{"formula": "H-passivated Si(110) slab, one H per top Si atom, with 3.2 HCl per square nanometre adsorbed on it", "case": "1.25 nm² surface cell", "xc": "HSE06//r²SCAN+rVV10", "remark": "a rebuilt layer, which a real surface needn't reach; r2SCAN+rVV10 missed its lab check on level shifts", "shift of the vacuum level from the unmodified surface (against the potential deep in the slab) [eV]": 0.60}
{"formula": "the gas-phase reaction Bi(iPr)3 → BiH(iPr)2 + propene", "xc": "ωB97M-V", "magnitude of the transition state's imaginary frequency [cm-1]": 1047, "C-H distance in the transition state (breaking bond) [Å]": 1.364, "Bi-C distance in the transition state (breaking bond) [Å]": 2.932, "Bi-H distance in the transition state (forming bond) [Å]": 2.043}